According to HSE06, the (001) surface of NbNiB2 (space group Pnma) (12.2 Å film) has a calculated VBM–CBM gap of 0.00 eV.
At the HISS level, the (110) surface of NiAsO4 (space group I41md) (13.2 Å film) shows a CBM depth below vacuum of 7.32 eV.
At the PET-OMat-S (machine-learned potential) level, Cu-site Co (CoCu) in intermetallic LaCuZnGa2 (space group I-4m2) (1 in 5) shows a substitution energy of 0.46 eV.
At the r2SCAN level, Al3B2P5 (space group R3m) shows a unit cell dimension a of 3.603 Å and a unit-cell parameter c of 45.23 Å.
According to HSE12, a neutral Rh vacancy (VRh) in intermetallic Ba5RhAu2 (space group Pbam) (32-atom cell) has a mean density of states in a window of roughly ±0.4 eV centred on E_F of 0.605 states/eV per atom.
According to MS0, a (010) film of AgIn5 (about 13 Å thick) has a WF of 4.25 eV.
According to HSE06, a film with its surfaces parallel to the (010) planes of intermetallic ScHfAu4 (about 9 Å thick ({100} on the underlying tetragonal axes)) has a mean density of states in a window of roughly ±0.2 eV centred on E_F of 0.331 states/eV per atom.
At the r2SCAN level, a (10-10)-oriented surface of intermetallic Fe2Rh3Cu (space group P-3m1) (7.2 Å film) shows a magnetic moment of 1.64 μB per atom.
According to HSE12s, a neutral Au vacancy (VAu) in lithium gold nitride Li7AuN2 (space group Cmmm) (40-atom cell) has a calculated largest spacing between adjacent energy levels near the Fermi level of 0.827 eV, a calculated energy gap between occupied and unoccupied states of 0.244 eV, a net spin magnetisation per cell of 1 μB and a maximum atom-resolved spin moment of 0.016 μB.
At the vdW-DF3-opt1 level, Al-site Ni (NiAl) in titanium aluminum carbide Ti3AlC (space group R-3m) (1 in 7) shows a mean density of states in a window of roughly ±0.4 eV centred on E_F of 0.686 states/eV per atom.
At the r²SCAN+D3(BJ)-ATM level, S-site P (PS) in Be2Zn3SSe4 (space group I-4m2) (1 in 5) (remark: doubtful: it includes the strain energy of another functional's geometry) shows a substitution energy of 2.78 eV.
According to MACE-MPA-0 (machine-learned potential), intermetallic V7Sn (space group I4/mmm) has a ΔH_f of -0.04 eV/atom.